## isolated Zn⁰–Ag⁰ atom pair, spin-polarized (unrestricted), lowest state found
scalar-relativistic r²SCAN results
difference between the numbers of majority- and minority-spin electrons at 1.3 Å: 1
difference between the numbers of majority- and minority-spin electrons at 1.4 Å: 1
difference between the numbers of majority- and minority-spin electrons at 1.5 Å: 1
difference between the numbers of majority- and minority-spin electrons at 1.6 Å: 1
difference between the numbers of majority- and minority-spin electrons at 1.8 Å: 1
difference between the numbers of majority- and minority-spin electrons at 2 Å: 1

## an isolated pair of neutral Ca atoms, lowest electronic state found, spin-unrestricted
scalar-relativistic LDA results
remark: unlike r2SCAN's
difference between the numbers of majority- and minority-spin electrons at 0.25 Å: 0.00
difference between the numbers of majority- and minority-spin electrons at 0.35 Å: 0.00
difference between the numbers of majority- and minority-spin electrons at 0.5 Å: 2
difference between the numbers of majority- and minority-spin electrons at 2.8 Å: 2
difference between the numbers of majority- and minority-spin electrons at 3 Å: 2

## an isolated pair of neutral Ca and Sb atoms, lowest electronic state found, spin-unrestricted
scalar-relativistic PBE0 results
remark: unlike r2SCAN's
difference between the numbers of majority- and minority-spin electrons at 0.25 Å: 3

## isolated Ca⁰–Ti⁰ atom pair, spin-polarized (unrestricted), lowest state found
scalar-relativistic LDA results
remark: unlike r2SCAN's
difference between the numbers of majority- and minority-spin electrons at 0.35 Å: 0.00
difference between the numbers of majority- and minority-spin electrons at 0.9 Å: 2